Ca3Sn (space group Pm-3m, #221) was studied in DFT-r2SCAN, where its cell volume per atom equals 31.2 Å3/atom.
Within DFT-r2SCAN, SrIr5Ge3 (space group P21/m) is found to have a cell volume per atom of 16.5 Å3/atom.
ZrNO4 (space group P21, #4) was studied in r2SCAN+rVV10, where its cell volume per atom equals 12.2 Å3/atom.
Sr2Y2O5 (space group Pbam, #55) was studied in DFT-r2SCAN, where its cell volume per atom equals 15.5 Å3/atom.
LaCu3O6 (space group I41/a, #88) was studied in DFT-r2SCAN, where its cell volume per atom equals 12.3 Å3/atom.
K8Pb2O7(O2) (space group P1, #1) was studied in DFT-r2SCAN, where its cell volume per atom equals 20.2 Å3/atom.
Within r2SCAN+U, Ni2TiSiO6 (space group R3) is found to have a cell volume per atom of 9.4 Å3/atom.
CaSi2Sb (space group P21, #4) was studied in DFT-r2SCAN, where its cell volume per atom equals 26.1 Å3/atom.